Simulation summary

formula	space group	case	functional	remark	result	expt.
MgZn₃Se₄	Cm, #8	-	DFT-PBE	-	volume 24.5 Å³/atom	-
ScGaSe₂Te	R3m, #160	-	PBE+D3(BJ)	-	volume 24.2 Å³/atom	-
Cu2CdSiO4	P4mm	-	rVV10	-	ρ 6.033 g/cc; average nearest-neighbour interatomic distance 2.030 Å; cell parameter a 3.719 Å; lattice constant c 6.597 Å; mean bond length between the Si site and its 4 nearest neighbours 1.914 Å	-
Hf₂ZrGeO₈	P2/m, #10	-	HSE06@PBE	-	calculated energy band gap 4.41 eV	-
Nb2CAl MAX phase	P63/mmc	-	DFT-r2SCAN	-	ρ 6.427 g/cc; average nearest-neighbour interatomic distance 2.354 Å; cell parameter a 3.102 Å; lattice constant c 13.94 Å; mean bond length between the Al site and its 12 nearest neighbours 2.983 Å	density 6.44 g/cm³ (ceramic), a = 3.107, c = 13.888 Å (polycrystal, aluminium-poor samples)
Fe3CoPt4	C2/m	+0.5% uniaxial strain along [001]	DFT-PBE	-	cell parameter a 9.277 Å; unit cell dimension b 5.431 Å; lattice constant c 4.662 Å; ρ 15.00 g/cc; average nearest-neighbour interatomic distance 2.676 Å; minimum first-shell coordination distance d_min of Pt 2.669 Å	-
Ba2TiPbO6	Fm-3m	-	DFT-PBE	doubtful	static dielectric constant ε0 59.1	-
NaLiB2F8	Amm2	+0.5% biaxial strain in the (010) plane	DFT-PBEsol	-	volume 11.4 Å³/atom	-